With PBEsol on HSE06 geometries, we obtain for a nearest-neighbor Al_Sn–Ta_Sn pair in tetragonal rutile SnO2 (charge +1, spin 1/2, about Cs symmetry, nucleus: Sn with 6 O at 2.01 to 2.21 Å, 2.21 Å from the atom with the most spin) (remark: the isotropic part lacks core polarization) an isotropic ¹¹⁹Sn hyperfine coupling a of 118 MHz and an axial ¹¹⁹Sn hyperfine coupling b (A∥ = a + 2b) of 3.21 MHz.